Cu₂FeSnSe₄ [I4̄2m], (112) face by r2SCAN meta-GGA (remark: may be polar) → surface energy per unit area 0.38 J/m^2
MgAg₃Ga [P2₁/c] by r2SCAN meta-GGA → bulk modulus 83 GPa